Computed values

At the HSE level, neutral C_{i} in ZrNb2N3 (space group R32, rhombohedral) (vs. pure elements, 48 atoms/cell) (remark: doubtful: it includes the strain energy of another functional's geometry) shows a formation energy of 4.51 eV.
At the rVV10 level, neutral V_{Se} (site 2 of 8) in TaTi2SnSe8 (space group P3m1, trigonal) (vs. pure elements, 36 atoms/cell) shows a formation energy of 0.69 eV.
According to PET-OMat-S+D3(BJ) (machine-learned potential), neutral V_{Te} (next to 2 Hf and 1 Zr) in HfZrSe3Te (space group Pm, monoclinic) (vs. pure elements, 24 atoms/cell) has a formation energy of 2.81 eV.
At the r²SCAN level, neutral Sb_{Se} in Cu3SbSe4 (space group P-43m, cubic) (vs. pure elements, 32 atoms/cell) shows a formation energy of 1.12 eV.
At the MS1 level, neutral V_{As} (next to 3 Sc and 3 Y) in Y5Sc3As8 (space group R-3m, rhombohedral) (vs. pure elements, 32 atoms/cell) (remark: doubtful: it includes the strain energy of another functional's geometry) shows a formation energy of 3.21 eV.
At the r²SCAN+D3(BJ)-ATM level, a neutral S vacancy (site 4 of 4) in HgZn7S4Te4 (space group P3m1) (48-atom cell, from the pure elements) shows a formation energy of 4.06 eV.
At the rSCAN level, neutral Be_{W} in C14 Be2W (36-atom simulation cell, W-rich chemical potentials) (remark: doubtful: it includes the strain energy of another functional's geometry) shows a formation energy of 2.90 eV.
According to r²SCAN+rVV10, a neutral Zr vacancy (next to 2 S and 4 Se) in HfZrSSe3 (space group P2/m) (24-atom cell, from the pure elements) has a formation energy of 7.83 eV.
According to SevenNet-0 (machine-learned potential), neutral V_{O} in fluorite UO2 (24-atom simulation cell, O-rich chemical potentials) has a formation energy of 5.65 eV.
According to PET-MAD-S 1.6 (machine-learned potential), a neutral H interstitial in GaAlBi2 (space group R3m) (28-atom cell, from the pure elements) has a formation energy of 0.91 eV.
According to PET-OMat-S+D3(BJ) (machine-learned potential), a neutral Se vacancy (next to 3 Cd and 1 Zn) in MgCdZnSe3 (space group P3m1) (48-atom cell, from the pure elements) has a formation energy of 2.46 eV.
At the LDA level, neutral Vac_{Ti} (next to 1 C and 5 N) in Ti5VC3N3 (space group Pm, monoclinic) (vs. pure elements, 24 atoms/cell) (remark: doubtful: it includes the strain energy of another functional's geometry) shows a formation energy of 5.51 eV.